Simulation summary

compound & case & theory & remark & mean O-Si bond length to the surface [Å] & average total Bader charge of the largest chemisorbed fragment of a molecule [e] & Δμ$_{z}$ of the cell relative to the uninhibited surface, with z along the outward normal and positive meaning positive end outward [e Å] \\
\hline
SiOCH model surface of methylated a-SiO$_{2}$ (2.8 Si-CH$_{3}$/nm², 1.4 OH/nm²) & full inhibitor layer of HCOOH (bound by HCOOH + OH* → CHO2* + H2O), 1.45 nm² supercell, coverage of 1.4 molecules/nm² & r²SCAN+rVV10 & another form might fill its gaps; one patch of a glass that a learned potential made; the full layer is unfavourable at 200 °C and 100 Pa; the slab may have a lower form & 1.68 & -0.86 & 0.04 \\